First-principles data

We ran r2SCAN+SOC on a (010) slab of Ti₄MoBi in C2/m (3.4 Å film) (remark: doubtful: it includes the strain energy of another functional's geometry) and found that its surface energy γ is 1.88 J m-2.

We ran PBEsol on a film, in (101̄0) orientation, of HfZr₂C₃ (about 11 Å thick ({211} on the underlying cubic axes), with B for the outermost C) and found that its average distance from each atom to its closest neighbor is 2.244 Å, its vertical height h between the lowest and highest atoms is 11.50 Å and its minimum distance d_min from a substitution site to any atom in the rest of the slab is 2.316 Å.

When Sb at the Al position in vanadium aluminum carbide MAX phase in P6₃/mmc (1 in 8) is calculated with OFR2, the electronic density of states near the Fermi level (within about 0.4 eV) is 0.592 states/eV per atom.

We ran optB86b-vdW on a neutral Rh monovacancy (site 2 of 3) in Sr₂Rh₄InAs₃ in P4̄m2 (30-atom cell, from the pure elements) (remark: doubtful: it includes the strain energy of another functional's geometry) and found that its defect formation enthalpy ΔHf is 1.20 eV.